Computed values

[a mean-field microkinetic model on r2SCAN+rVV10//rev-vdW-DF2 (worse than guessing on published processes)] thermal ALD of Ru on Ru(10-11) from alternating pulses of (EtCp)2Ru and H2O, doses: 10 Pa for 2 s then 100 Pa for 10 s, with 5 s purges (remark: this model missed its lab check; the model has no sink for the precursor's carbon, so any that stays limits growth; no growth of Ru, with solid RuO2 favoured; that may be false, as this functional puts deposition too far uphill): net Ru atom uptake per ALD cycle at 200 °C = 0.00 atoms/nm²